Simulation summary

W (Im-3m, No. 229), freestanding 0.73-nm-thick (111)-oriented thin film, 8 monolayers, 300 K, transport along [1-21]
functional: RPBE on rescaled r²SCAN geometries
remark: not checked against measurements; functionals differ widely on its moments
ballistic conductance per width G/W at -0.2 eV relative to the Fermi level: 4.42 G₀/nm
ballistic conductance per width G/W at -0.1 eV relative to the Fermi level: 5.22 G₀/nm
ballistic conductance per width G/W at +0.1 eV relative to the Fermi level: 6.32 G₀/nm
ballistic conductance per width G/W at +0.2 eV relative to the Fermi level: 5.23 G₀/nm